## AuSnSb [F-43m]
GGA-PBEsol results
remark: doubtful
ΔE relative to P-43m: 1.66 meV atom⁻¹